Compound	Space group	System	Functional	Remark	Resonant frequency of phonon–defect scattering [THz]
3C-carborundum	F-43m	point defect Se_C, charge +1, 1 unpaired electron	HSE06 (partly with r2SCAN force constants) + T-matrix	not checked against measurements; the defect's scattering is probably a little low; a weak resonance can come from the cell's size; leaves out scattering by the defect's spin or reorientation	5.1
BN	F-43m	interstitial O, charge +1, 1 unpaired electron	r2SCAN + T-matrix	not checked against measurements; the defect's scattering is probably a little low; a weak resonance can come from the cell's size; leaves out scattering by the defect's spin or reorientation	10
diamond-cubic germanium	Fd-3m	point defect F_i, charge -1	HSE06 (partly with r2SCAN force constants) + T-matrix	not checked against measurements	1.9
C	Fd-3m	Sb on C's site, neutral, 1 unpaired electron	r2SCAN + T-matrix	not checked against measurements; leaves out scattering by the defect's spin or reorientation; rough, as its electronic state depends on the k-points; the force constants are rough; sensitive to a small gap between the defect's levels	5.4
wurtzite AlN	P63mc	Sb on Al's site, charge +2	r2SCAN + T-matrix	not checked against measurements; the defect's scattering is probably a little low; a weak resonance can come from the cell's size	4.2
diamond cubic elemental silicon	Fd-3m	point defect F_i, charge -1	HSE06 (partly with r2SCAN force constants) + T-matrix	not checked against measurements	2.9